Within HISS, Se-decorated O vacancy near the interface of amorphous Al2O3 on amorphous InGaZnO4 (0.6 Å into the a-Al2O3 from interface 1) (remark: one site in one model; a metastable level in HSE06; includes a wider rearrangement of the stack; the same calculation in HSE06 missed its lab check) is found to have a transition level above valence band of amorphous InGaZnO4 (+3/+2) of 1.48 eV, a transition level above valence band of amorphous InGaZnO4 (+2/+1) of 3.32 eV and a transition level above valence band of amorphous InGaZnO4 (+1/0) of 2.32 eV.
an O vacancy with added NH near the interface of amorphous SiO2 on amorphous InGaZnO4 (model 2) (1.3 Å into the amorphous InGaZnO4 from interface 2) was studied in hybrid DFT (HSE06) (remark: one site in one model; a metastable level; the glass itself may hold the carrier; includes a wider rearrangement of the stack; its depth differs with its charge; this method missed its lab check), where its transition level above valence band of amorphous InGaZnO4 (+2/+1) equals 1.94 eV.
O vacancy in the vicinity of the a-InGaZnO4/a-HfO2 interface (mixed Ga/Hf/Zn coordination (1/2/1), 0.8 Å inside a-HfO2 from interface 1) was studied in TASK (remark: one site in one model; a metastable level in HSE06; includes a wider rearrangement of the stack; not converged with the cell's size; the same calculation in HSE06 missed its lab check), where its transition level above valence band of amorphous InGaZnO4 (+1/0) equals 2.18 eV.